DFT results

Compound; System; Theory; Remark; Reduction energy of the stoichiometric interface (relative to O₂ at 0 K, uncorrected) [eV per O removed]
zero-bias junction of FE HfO₂(001) (Pca2_1) with Ti-terminated TiN(111) on both sides; 8 cation planes thick, rock-salt TiN strained to fit the film, abrupt single-domain model, polarization counted from cubic fluorite, with 1 O removed for each outermost cation at its top interface, polarized toward the top interface; PBEsol on r2SCAN+rVV10 geometries; "not checked against measurements; an energy is sensitive to spin; includes any change in the interface's reconstruction"; 5.28